First-principles data

r²SCAN predicts that a (11-20)-oriented RuCuZn2 surface [R-3m, no. 166] (13.4 Å slab) has a work function Φ of 4.2 eV. HSE06 predicts that a (11-20)-oriented LaScP2 surface [R-3m, no. 166] (11.9 Å slab) has a work function Φ of 3.7 eV. PBEsol predicts that a (110)-oriented V2Sn surface [I4/mmm, no. 139] (6.9 Å slab) has a work function Φ of 4.6 eV. vdW-DF-cx gives the (11-20) face of PdTe (palladium monotelluride) [R3m, no. 160] (16.6 Å slab) a work function Φ of 4.8 eV. PBEsol predicts that a film with its surfaces parallel to the (101) planes of TaAu (~8 Å thick ({221} of the parent cubic lattice), outermost Au replaced by Hg) has a work function Φ of 4.4 eV. PBEsol predicts that the (001) surface of Cd4SnS5 [I4/mmm] (13.6 Å film) (remark: doubtful) has a work function Φ of 4.2 eV. r²SCAN+SOC gives a (100)-oriented CaIr2GaSi surface [P4/nmm, no. 129] (4.1 Å slab) a work function Φ of 3.9 eV. PBEsol predicts that a (100)-oriented NbWMo surface [C2/m, no. 12] (7.8 Å slab) has a work function Φ of 4.1 eV. HSE06 gives the (001) surface of Zn2ZrGe2 [Cmcm] (9.5 Å film) a work function Φ of 4.5 eV. HSE06 predicts that the (10-10) surface of Hf2Se [P63/mmc] (11.8 Å film) has a work function Φ of 4.0 eV. r²SCAN+SOC gives the (10-10) surface of Ti2TaZn6 [P6/mmm] (12.6 Å film) a work function Φ of 4.7 eV. r²SCAN predicts that a (110)-oriented Ti2CrZn surface [P4/mmm, no. 123] (4.3 Å slab) has a work function Φ of 4.2 eV. vdW-DF2 gives the (010) surface of Rh2O3 [Pbcn] (7.7 Å film) a work function Φ of 5.8 eV. r²SCAN gives a (001)-oriented Sc3Zr2Co2 surface [C2/m, no. 12] (7.4 Å slab) a work function Φ of 2.7 eV. HSE06 gives a (10-11) film of CoPt4 (about 7 Å thick ({733} on the underlying cubic axes)) (remark: doubtful) a work function Φ of 5.3 eV. HSE06 predicts that a (010)-oriented Ba2PtSi surface [Amm2, no. 38] (5.0 Å slab) has a work function Φ of 1.8 eV. HSE06 gives a (10-10)-oriented SrAl surface [P6_3/mmc, no. 194] (11.6 Å slab) a work function Φ of 2.7 eV. LDA predicts that a (100)-oriented Zr3GeO surface [Cmcm, no. 63] (5.3 Å slab) has a work function Φ of 3.6 eV. HSE06 gives the (0001) surface of AgCu2 [P3112] (13.0 Å film) (remark: doubtful) a work function Φ of 4.5 eV. r²SCAN gives a (11-20)-oriented BaRh2Sb surface [R-3m, no. 166] (4.5 Å slab) a work function Φ of 3.6 eV. optB88-vdW predicts that a (110)-oriented NbPtSi surface [Pnma, no. 62] (9.8 Å slab) has a work function Φ of 4.4 eV. HSE06 predicts that a (0001)-oriented TiMo4 surface [R-3m, no. 166] (18.1 Å slab) has a work function Φ of 4.0 eV. r²SCAN predicts that a (10-10)-oriented ordered InP0.5Sb0.5 surface [P-3m1, no. 164] (3.4 Å slab) has a work function Φ of 4.6 eV. r²SCAN gives a (100)-oriented ThRh2B2C surface [I4/mmm, no. 139] (5.8 Å slab) a work function Φ of 4.1 eV. HISS gives a (010)-oriented WIrRh surface [P2_1/m, no. 11] (10.8 Å slab) a work function Φ of 5.2 eV. HSE06 predicts that a (10-10)-oriented SrNi3Ge2 surface [P6_3/mmc, no. 194] (3.5 Å slab) has a work function Φ of 4.4 eV. r²SCAN+SOC predicts that a (110)-oriented HfAuCuIn surface [F-43m, no. 216] (9.2 Å slab) has a work function Φ of 4.6 eV. r²SCAN gives a (10-10)-oriented Y6Ga2Al surface [P-62m, no. 189] (6.7 Å slab) a work function Φ of 2.9 eV. vdW-DF2 gives the (100) surface of AuCu2NiSn2 [C2/m] (19.5 Å film) a work function Φ of 4.7 eV. HISS predicts that a (100)-oriented NiAgCu2 surface [I4/mmm, no. 139] (3.7 Å slab) (remark: doubtful) has a work function Φ of 4.4 eV. HSE06 gives a (100)-oriented MgInAl surface [P4/nmm, no. 129] (9.3 Å slab) a work function Φ of 3.9 eV. BEEF-vdW gives a (010)-oriented Zr2S3 surface [C2/m, no. 12] (5.4 Å slab) a work function Φ of 4.7 eV.